First-principles data

Compound	Symmetry	System	experiment	Functional	Remark	Result
Co4NiPtAl6	C2/m	-	-	vdW-DF2	-	net moment 0.18 μB per atom
TiCoAgAl	P4mm	(110) face, d_slab = 16.1 Å	-	r2SCAN meta-GGA	-	surface energy 1.50 J/m²
Cs₃NbO₈	I4̄2m	neutral F at an interstitial site (Fᵢ), 24-atom supercell	-	GAM	-	net spin moment of the cell 1 μB; largest spin moment on one atom 0.342 μB
Rh	R3̄m	(0001) face, d_slab = 4.4 Å	-	rev-vdW-DF2	doubtful: it includes the strain energy of another functional's geometry	surface energy 2.35 J/m²
TaNb₂W₆Al₃	Immm	-	-	GGA-PBEsol	-	energy of formation 0.14 eV per atom
AuAsTe	C2/m	(100) face, d_slab = 11.8 Å	-	r2SCAN meta-GGA	-	work function 4.75 eV
Pt₃SSe₂Te₃	Cm	two-dimensional structure, 1-layer	-	OFR2	-	calculated smallest direct gap 1.173 eV
KNa₂P	Pmmn	(100) face, d_slab = 19.6 Å	-	HSE12	doubtful: it includes the strain energy of another functional's geometry	surface energy 0.48 J/m²
Y4Au3Zn	P4/mmm	-	-	GGA-PBEsol	-	density of states within about 0.2 eV of the Fermi level 0.643 states/eV per atom; shear modulus (Hill average) 35.74 GPa; Young's modulus (Hill average) 94.30 GPa; elastic constant C11 126.5 GPa; elastic constant C12 67.47 GPa; elastic constant C13 66.67 GPa
W5RuPt4	P4/mmm	(101) surface, 10.8 Å film	-	GGA-PBEsol	-	density of states within about 0.2 eV of the Fermi level 0.938 states/eV per atom
CaGeSeO₆	P312	-	-	GGA-PBEsol	-	volume 11.6 Å³ per atom
Hf₃Sb	I4̄	-	a = 11.19, c = 5.636 Å (Fe3P type, X-ray powder diffraction), density = 12.37 g/cm³ (Fe3P type, X-ray density, X-ray powder diffraction)	r2SCAN meta-GGA	-	lattice constant a 11.20 Å; lattice constant c 5.663 Å; density 12.28 g/cm³; mean distance to the nearest neighbour 2.881 Å; shortest distance between two atoms 2.860 Å